DFT results

crystal; case; theory; remark; segregation energy from its most stable site in bulk Cu (negative if bound) (most stable site) [eV]
S at the Σ7 (111) twist grain boundary in fcc Cu; 0.86 solute atoms per nm²; RPBE; the same calculation in r2SCAN missed its lab check; -0.44